Calculated properties

gas-phase oxidative addition MoCp(CO)(NO) + H2 → MoH2Cp(CO)(NO) by r²SCAN-D4//ωB97X-D3(BJ) (ωB97X-V for some structures) (remark: the same calculation in ωB97M-V missed its lab check on activation energies) → transition-state enthalpy at 298 K (relative to the separated reactants, quintet path, step 1 of 2) 183.4 kJ/mol
polar orthorhombic HfO₂ (space group Pca2_1) with 3.12% of the cations replaced by Gd and 3.12% by Ta, cell and ions relaxed to zero stress, single Hf₃₀GdTaO₆₄ SQS cell by HSE06 (remark: not checked against measurements) → tr(ε∞)/3 4.43
4H-SiC (P6₃mc), substitutional Er on the Si site (Er_Si), 4H phase, silicon k position, q = -1, 1×10²⁶ defects/m³, no scattering by free electrons or holes by PBEsol (partly with r²SCAN force constants) + T-matrix and Boltzmann transport (remark: the same calculation in r2SCAN missed its lab check on dopants that give free carriers; the defect's scattering is probably a little low; from a small supercell, whose images affect the defect strongly) → lattice thermal conductivity perpendicular to the c axis at 300 K 131 W/m·K, phonon thermal conductivity parallel to the c-axis at T = 300 K 114 W/m·K
one added water molecule (whole or as two hydroxyls) in amorphous In-Zn oxide (In:Zn = 1:2) by HSE06 (relaxed in HSE06) (remark: a learned potential made the glass; not checked against measurements, and a related check on crystals missed) → standard deviation over sites beside voids of the energy as two hydroxyls less that as the whole molecule 0.41 eV
RuSi (ruthenium silicide) (Pm-3m), free-standing (111) slab, 1.09 nm thick,, 13 atomic planes, both outermost planes Si, [10-1] transport at 300 K by r²SCAN (remark: not checked against measurements) → Sharvin conductance per unit width with EF shifted by -0.2 eV 8.57 G₀/nm, Sharvin conductance per unit width with EF shifted by -0.1 eV 7.90 G₀/nm, Sharvin conductance per unit width with EF shifted by +0.1 eV 6.72 G₀/nm, Sharvin conductance per unit width with EF shifted by +0.2 eV 6.19 G₀/nm
Cl_Si defect in the topmost plane of the Si-terminated (011) surface of IrSi, off-site relaxation of Cl, indices for a cell with b < a < c by rev-vdW-DF2 (remark: this method missed its lab check on pure metals; reference state: a whole plane shifted sideways, so it may depend on the slab's size) → impurity segregation energy, E(this site) − E(same site type 4.5 Å deep) -2.83 eV
SiO2 on the polar faces of 4H-SiC (model 3), Si atom (bonded to 3 O at 1.60 to 1.64 Å and 1 C at 1.88 Å; 1.3 Å into the amorphous SiO2 from the interface at the C face (000-1) of 4H-SiC) in a stack by r²SCAN ΔSCF on HSE06 geometries (remark: atoms' shifts narrowly missed their lab check; one small model of the interface; the frozen core made Si's shifts 12% too large in test molecules; includes this model's interface dipole) → core-level shift (CLS) of Si 2p from its mean binding energy at interior sites of the 4H-SiC 1.83 eV
gas-phase reaction ZrCl₃(OCH₂CF₃)⁻ → ZrCl₃⁻ + OCH₂CF₃ by ωB97M-V//ωB97X-D3(BJ) (remark: not checked against measurements; a ground state's spin is unsure) → dissociation energy at 0 K 4.91 eV
oxygen vacancy near the interface of (0001)-oriented Al₀.₂₅Ga₀.₇₅N with Al₂O₃, 2.9 Å from the N-face Al₀.₂₅Ga₀.₇₅N (000-1) interface (interface 2) into the amorphous Al₂O₃, bonded to 3 Al, EF at the Al₀.₂₅Ga₀.₇₅N VBM, O₂-molecule reservoir by HSE06 (remark: one site in one model; not checked against measurements) → defect formation energy in charge state +1 4.12 eV, defect formation energy in charge state 0 5.70 eV
elementary step CHCHCHCHCC* → CCHCHCHCC* + H* on β-Mo₂N(001) (Mo/N termination) by r²SCAN+rVV10//rev-vdW-DF2 (remark: the same calculation in rev-vdW-DF2 missed its lab check) → reaction barrier measured from the adsorbed reactant 0.71 eV
hafnon (HfSiO₄), N–N defect pair (N_O–N_O), charge 0, atom: N with 1 N at 1.53 Å, 1 Si at 1.69 Å and 1 Hf at 2.06 Å, part of the defect by HSE06 ΔSCF on r²SCAN geometries (remark: such values missed their lab check) → N 1s XPS chemical shift vs. N on the O site (q = -1) 2.53 eV
gaseous Ru(OH)4⁻, quartet, anion of: tetrahydroxoruthenium by ωB97X-D3(BJ) → ZPE 1.434 eV
fluorinated MgO(111), with 13.1 bridging F per nm², Al atom (bonded to 3 Cl, and to F of the surface) of intact adsorbed AlCl3, coverage 1.09 per nm² by PBEsol ΔSCF on r²SCAN+rVV10 geometries (remark: not checked against measurements) → EB(Al 2p3/2) − EB(Al 2p3/2 of Al bonded to 3 Cl in gas-phase AlCl₃) -1.89 eV
Pt (Fm-3m), free-standing [110] nanowire (d = 0.46 nm), 3 atoms per unit cell, competing magnetic state with local moments up to 0.38 μ_B summing to 0.98 μ_B by r²SCAN on rescaled PBEsol geometries (remark: functionals differ widely on its moments; its moments gain little, and may vanish with more k-points) → energy per 3-atom cell relative to the spin state with moments of up to 0.75 μB summing to 2.06 μB 0.030 eV
gas-phase reaction Al(OMe)3 + H2S → Al(OMe)2(SH) + MeOH by transition-state theory on r²SCAN-D4//PBE0-D3(BJ) (remark: not checked against measurements; the saddle lies below the separated products; the reactants first form a complex; the barrier from the reactants' complex may be much higher) → log10(k′/s⁻¹), with k′ the pseudo-first-order rate constant at 100 Pa co-reactant and 200 °C 5.7, log10(k′/s⁻¹), with k′ the pseudo-first-order rate constant at 100 Pa co-reactant and 300 °C 5.7, log10(k′/s⁻¹), with k′ the pseudo-first-order rate constant at 100 Pa co-reactant and 400 °C 5.2
electron-impact ion-pair formation from gas-phase Mo(C₂H₄)(CO)₂ producing Mo(CO)₂⁻ and C₂H₄⁺ by r²SCAN-D4//ωB97X-D3(BJ) (remark: not checked against measurements) → 0 K thermochemical threshold energy 10.77 eV
dissociation of adsorbed AlF₂ into adsorbed AlF and F on the Al/Ir-terminated IrAl(110) surface by optB88-vdW//rev-vdW-DF2 (remark: the same calculation in rev-vdW-DF2 missed its lab check) → reaction barrier measured from the adsorbed reactant 0.97 eV
second intermediate in the aqueous cleavage of the Si-O bond of SiF3-OSi(NH2)3 (a cluster model of silicon oxynitride) by OH⁻, 3 further explicit waters, etchant at 1 mol/L, associative path; at this point: adduct by B3LYP-D4/C-PCM → length of the Si–O bond to the leaving group 1.644 Å
a 4-atom Cu cluster on α-cristobalite SiO2(101) with 4.9 Si-CH3 per nm², lowest form found, unreacted with the surface by r²SCAN+rVV10 (remark: this method missed its lab check) → cluster binding energy per atom vs. separated adatoms on the surface (positive = bound) 1.56 eV, detachment energy of one atom to an isolated adatom 2.45 eV, energy per atom above the bulk-metal reference 2.10 eV, binding energy per atom relative to free atoms (positive = bound) 2.04 eV, dissociation energy into adsorbed 2-atom and 2-atom clusters 1.62 eV
one Rh atom on free-standing graphene with a divacancy whose 4 rim atoms are each terminated by one H, transition state for permeation through the layer by r²SCAN+rVV10 → normal distance to the central plane of the 2D layer 1.07 Å, Bader charge on the Rh atom 0.33 e, site-projected moment of Rh (Hirshfeld scheme) 0.35 μ_B, net spin moment 1 μ_B, closest Rh–H distance 1.79 Å, closest Rh–C distance 2.01 Å
gaseous Zr(NMe2)(OH)2, name: (dimethylamido)dihydroxozirconium by ωB97X-D3(BJ) → net Hirshfeld charge on the Zr atom 0.60 e, net Hirshfeld charge on the dimethylamide ligand -0.14 e, Hirshfeld charge on each OH ligand -0.23 e, Hirshfeld spin population ρ_spin(Zr) 0.96, dimethylamido ligand spin population from Hirshfeld analysis 0.01, ρ_spin per OH ligand (Hirshfeld) 0.01
wurtzite GaN with 33.3% In on the cation sublattice, (0001) film, 0% biaxial strain, Ga₃₂In₁₆N₄₈ SQS cell, homogeneous polarization switching via the h-BN-like structure by PBEsol (remark: the same calculation in r2SCAN+rVV10 missed its lab check; real films switch at far lower fields) → intrinsic coercive field from the maximum slope of the switching path, forward 39.2 MV/cm, intrinsic Ec from the steepest slope of the path (backward) 39.9 MV/cm
Co substituting for Al at the (211) twin boundary in θ-CuAl2, GB solute coverage = 1.36 atoms nm⁻² by LDA (remark: may include another fault beside the boundary; the functionals differ on the solute's moment) → magnetic moment at the Co solute site 0.00 μ_B
antiparallel-stacked heterobilayer of HfSe₂ atop GaSe with the stacking sequence AbbA AcB, stacking order: bottom → top, anions: uppercase, in-plane lattices: strained to match by optB86b-vdW (remark: not checked against measurements; sensitive to the choice of valence shells) → E − E(AbbA BaC) 62.20 meV per unit cell, interlayer spacing d (between the facing atomic planes) 3.737 Å